{"compound": "amorphous SiO2 with 1.4 free OH per nm²", "system": "etch step (*O)3Si(OH) + HF(g) → (*O)2SiF(OH) + *OH (HF breaking the Si-O back bond, with a neighbouring group of the surface as the proton's relay), at the Si that starts bonded to O at 1.62, O at 1.63, O at 1.65 and O at 1.66 Å, whose 1.63 Å bond breaks, 1.45 nm² cell", "method": "r2SCAN+rVV10", "remark": "one patch of a glass that a learned potential made; one site of one small amorphous model; other bonds change too; the surface is metastable, as it has a lower form", "Si–F distance of the newly created bond at the product geometry [angstrom]": 1.59, "length of the new O-H bond in the product (shorter of two) [Å]": 0.96, "length of the new O-H bond in the product (longer of two) [Å]": 0.96}
{"compound": "hydrogen-terminated silicon (111) with one Si-H bond per top-layer atom", "system": "etch step (*Si)3Si(OH) + HF(g) → (*Si)2SiF(OH) + *SiH (HF breaking the Si-Si back bond), 1.15 nm² supercell", "method": "r2SCAN+rVV10", "Si–F distance of the newly created bond at the product geometry [angstrom]": 1.62, "Si–H distance of the newly created bond at the product geometry [angstrom]": 1.49}